First-principles data

gas-phase abstraction Rh(cod)Cp + OH → Rh(cyclo[CH2CH2CHCHCH2CHCHCH])Cp + H2O, cod: 1,5-cyclooctadiene
functional: transition-state theory with Eckart tunneling on r2SCAN-D4//ωB97X-D3(BJ)
remark: not checked against measurements
log10 of the rate constant in cm³ molecule⁻¹ s⁻¹ (100 °C, high-pressure limit): -10.8
log10 of the rate constant in cm³ molecule⁻¹ s⁻¹ (200 °C, high-pressure limit): -11.3
log10 of the rate constant in cm³ molecule⁻¹ s⁻¹ (300 °C, high-pressure limit): -11.5
log10 of the rate constant in cm³ molecule⁻¹ s⁻¹ (400 °C, high-pressure limit): -11.7

vapor-phase oxidative addition (OA) step Ni(CO)3 + Si2H6 → Ni(SiH3)2(CO)3
functional: transition-state theory with Eckart tunneling on ωB97M-V//ωB97X-D3(BJ)
remark: this method missed its lab check on rates; may be far slower at low pressure
log10 of the rate constant in cm³ molecule⁻¹ s⁻¹ (100 °C, high-pressure limit): -16.1
log10 of the rate constant in cm³ molecule⁻¹ s⁻¹ (200 °C, high-pressure limit): -15.6
log10 of the rate constant in cm³ molecule⁻¹ s⁻¹ (300 °C, high-pressure limit): -15.3
log10 of the rate constant in cm³ molecule⁻¹ s⁻¹ (400 °C, high-pressure limit): -15.0